First-principles data

According to r²SCAN, the barium copper tantalum oxide Ba2CuTaO6 (space group Fm-3m, No. 225) (300 K) has a median phonon MFP for thermal transport of 35 nm, a median velocity of the phonons responsible for heat conduction of 2.9 km s⁻¹ and a median relaxation time of heat-carrying phonons of 11 ps. At the r²SCAN+U level, Cr2TiO5 (space group Cmcm) (at 300 K) shows a median phonon MFP for thermal transport of 120 nm, a median velocity of the phonons responsible for heat conduction of 4.3 km s⁻¹ and a median relaxation time of heat-carrying phonons of 23 ps.